Calculated properties

## W6Si3C2N (P2)
r2SCAN results
average distance between N and its 6 nearest neighbours: 2.186 Å
average distance between C and its 6 nearest neighbours: 2.182 Å

## Y4HfC3N2 (Cm)
r2SCAN results
average distance between N and its 6 nearest neighbours: 2.435 Å
average distance between C and its 6 nearest neighbours: 2.478 Å

## Zr6Cu2PN (C2/m)
r2SCAN results
average distance between N and its 6 nearest neighbours: 2.285 Å
average distance between P and its 6 nearest neighbours: 2.531 Å

## Ti5N (C2/c)
r2SCAN results
average distance between N and its 6 nearest neighbours: 2.063 Å

## Ca2ZrSnP2N2 (P2/m)
r2SCAN results
average distance between N and its 6 nearest neighbours: 2.639 Å
average distance between P and its 6 nearest neighbours: 2.626 Å

## YSc2Hf3N6 (C2/m)
r2SCAN results
average distance between N and its 6 nearest neighbours: 2.287 Å

## Ti10ON (P-1)
r2SCAN results
average distance between N and its 6 nearest neighbours: 2.056 Å

## Sc6ON4 (C2/m)
r2SCAN results
average distance between N and its 6 nearest neighbours: 2.231 Å
average distance between O and its 6 nearest neighbours: 2.260 Å